Simulation summary

PbS (Cmcm, #63) (scheme: MBD-FI, parts: layers) was studied in HSE06 without dispersion (on r2SCAN+rVV10's structures), where its E_exf (HSE06, no dispersion) equals 4.5 meV/Å².